Calculated properties

We ran r2SCAN+rVV10 on a 4-atom Au cluster on bare TiC(100) (unreacted with the surface) (remark: this method missed its lab check) and found that its energy of the heaped or upright form less the flat-lying form is -0.55 eV.
When a 6-atom Ag cluster on Ru(0001), with a quarter layer of O in hcp hollows (2×2) (unreacted with the surface) is calculated with RPBE (remark: the same calculation in r2SCAN+rVV10 missed its lab check; a larger cell may hold a lower, longer shape), the energy of the heaped or upright form less the flat-lying form is -0.15 eV.